DFT results

amorphous InGaZnO4 quenched at 3 K/ps, O atom (bonded to 2 In, 1 Ga and 1 Zn; 3.84 Å from the defect) at interstitial H (charge -1; as H on metal; nearest metals Zn at 1.6 Å, Zn at 1.8 Å, Ga at 2.8 Å, Ga at 3.0 Å and In at 3.1 Å); r2SCAN meta-GGA (remark: not checked against measurements; a learned potential made the glass; usually not the lowest form at this charge; without the cell's charged background, about 0.2 eV higher per unit of positive charge; with the core hole its sign may differ); initial-state O 1s core-level binding energy shift relative to the O average in the defect-free film 0.35 eV; initial-state ΔBE(O 1s) vs. the same atom without the defect -0.04 eV